crystal & space group & theory & remark & mixing energy relative to Cu2SiS3 and Cu2SiSe3 in the Cmc21 structure [meV/atom] \\
\hline
Cu2SiSe2S & Cmc21 & SCAN0 & doubtful: it includes the strain energy of another functional's geometry & 15.18 \\